{"formula": "indium chromium sulfide (InCrS3)", "sg": "Cmc21, orthorhombic", "xc": "r2SCAN+rVV10 shifted to the HSE06 gap", "calculated absorption onset relative to the band gap [eV]": 0.33, "lowest photon energy with direct absorption coefficient α_dir ≥ 10 μm⁻¹ [eV]": 2.68, "direct contribution to the absorption coefficient at 589 nm [per μm]": 0.00, "ideal solar cell efficiency for a 0.5 μm thick absorber with direct absorption only [%]": 13.7}
{"formula": "BaNO2Ta", "sg": "P4/mmm, tetragonal", "xc": "r2SCAN shifted to the HSE06 gap", "calculated absorption onset relative to the band gap [eV]": 0.24, "lowest photon energy with direct absorption coefficient α_dir ≥ 10 μm⁻¹ [eV]": 2.14, "direct contribution to the absorption coefficient at 589 nm [per μm]": 9.1, "ideal solar cell efficiency for a 0.5 μm thick absorber with direct absorption only [%]": 23.0}
{"formula": "CuAu7", "sg": "Fm-3m", "xc": "DFT (r2SCAN)", "modulus of rigidity [GPa]": 23.4, "modulus of elasticity in tension [GPa]": 67.0, "Poisson coefficient": 0.43, "D_calc [g/cc]": 17.7, "bulk modulus (K) [GPa]": 155, "universal anisotropy index (5G_V/GR + KV/KR − 6)": 1.0}
{"formula": "lanthanum tantalum vanadium germanide (LaTaVGe2)", "sg": "I-4m2, tetragonal", "xc": "DFT (r2SCAN)", "D(EF) with spin-orbit interaction [per eV per atom]": 0.45}
{"formula": "Sr-La-Ni-Ga compound SrLa2Ni4Ga2", "sg": "C2/m, monoclinic", "xc": "DFT (r2SCAN)", "reflectance at a wavelength of 450 nm [%]": 52, "reflectance at a wavelength of 550 nm [%]": 53, "reflectance at a wavelength of 633 nm [%]": 54, "reflectance at a wavelength of 650 nm [%]": 54}
{"formula": "La12Co5Sb", "sg": "Immm", "xc": "DFT (r2SCAN)", "zz component of the Sb electric-field-gradient tensor in its principal axis system [×10²¹ V/m²]": -5.26, "antimony electric field gradient (EFG) asymmetry parameter": 0.03, "Sb quadrupolar coupling constant CQ (absolute value) [MHz]": 69.1, "highest Sb NQR frequency [MHz]": 20.7}
{"formula": "Mg-Mn-Pt compound MgMn2Pt3", "sg": "P4/mmm, tetragonal", "xc": "DFT (r2SCAN)", "Mn 3d partial density of states at the Fermi level per eV per Mn atom": 0.17, "Pt 5d partial density of states at the Fermi level per eV per Pt atom": 0.10}
{"formula": "B2Be2CaFNaO6", "sg": "Cc, monoclinic", "xc": "DFT (r2SCAN)", "first-order pressure coefficient of the electronic gap [meV/GPa]": 86.6, "calculated dE_g/d ln V [eV]": -6.77, "calculated dE_g^dir/d ln V [eV]": -7.35, "bulk modulus (K) [GPa]": 78.2}